First-principles data

| crystal | symmetry | system | theory | remark | result |
|---|---|---|---|---|---|
| BaSiB2Se6 | P1, No. 1 | - | r²SCAN | signs depend on the cell's orientation | Pockels coefficient (r63) -0.25 pm/V; Pockels coefficient (r41) -0.23 pm/V; Pockels coefficient (r43) -0.21 pm/V; Pockels coefficient (r32) -0.18 pm/V; Pockels coefficient (r52) -0.18 pm/V; Pockels coefficient (r23) 0.12 pm/V |
| SrTe2 | I4/mcm, No. 140 | conduction-band electrons | r2SCAN + spin-orbit coupling | The undoped crystal's own electrons and holes change the coefficient by 10 μV/K or more up to 10¹⁸ per cm³ at 600 K and up to 10¹⁹ at 900 K, and the second set's often at heavier doping and lower temperature too. Those values hang on the gap, and on giving electrons and holes the same relaxation time. r2SCAN usually makes a gap too narrow. HSE06 gives these bands a gap of 0.84 eV | Seebeck coefficient at 300 K (doping 1e+18 per cm³) -605 μV/K; Seebeck coefficient at 300 K (doping 1e+19 per cm³) -408 μV/K; Seebeck coefficient at 300 K (doping 1e+20 per cm³) -223 μV/K; Seebeck coefficient at 300 K (doping 1e+21 per cm³) -96 μV/K |
| FeCrTeO6 | P42nm | at 300 K | r2SCAN+U | - | frequency below which heat is carried in 100 nm grains (50%) 123 cm-1; frequency below which heat is carried in 100 nm grains (90%) 269 cm-1 |
| MgZnS2 | Pna21 | - | r²SCAN | - | mean phonon frequency (Mg) 261 cm-1; mean phonon frequency (Zn) 146 cm-1; mean phonon frequency (S) 256 cm-1 |